crystal & space group & system & theory & remark & result \\
\hline
MoWTaN$_{3}$ & No. 146 & - & PBEsol & - & unit-cell edge length a 4.986 Å; lattice parameter c 8.547 Å \\
ZnSiN2 & P3m1 & (11-20) surface, 6.2 Å film & LDA & - & VBM depth below vacuum 5.74 eV \\
BiSb$_{3}$Te$_{4}$Se$_{2}$ & - & nanosheet & PBEsol+D3(BJ) & doubtful: it includes the strain energy of another functional's geometry & E$_{mix}$ (reference: BiSb$_{3}$Te$_{6}$ and BiSb$_{3}$Se$_{6}$ sheets of the same type) 4.481 meV atom⁻¹ \\
cubic perovskite KTO & - & Ti replacing Ta, 1-in-8 replacement & PBE & doubtful: it includes the strain energy of another functional's geometry & substitution energy E$_{sub}$ 1.93 eV \\
lithium iron(II) chloride (Li$_{2}$FeCl$_{4}$) & No. 65 & neutral Fe antisite on the Li site, cell size N$_{atoms}$ = 28 & PBE & - & electronic DOS in a window of about ±0.4 eV centered on the Fermi energy 0.400 states/eV per atom; spin polarization near E$_{F}$ -100 %; total magnetic moment per cell 19 Bohr magnetons; maximum local spin moment 3.467 Bohr magnetons \\
ReMoW$_{2}$Se$_{4}$S$_{4}$ & - & nanosheet & PBEsol & - & maximum local spin moment 0.327 Bohr magnetons \\
In$_{3}$ZnSe$_{3}$S & No. 221 & - & PBEsol & - & electronic DOS in a window of about ±0.4 eV centered on the Fermi energy 0.328 states/eV per atom; highest Γ-point phonon frequency of the simulation cell 184.2 1/cm \\
(100)-oriented D022 vanadium trialuminide surface & - & 5.7 Å thick & PBEsol & - & work function Φ 4.47 eV \\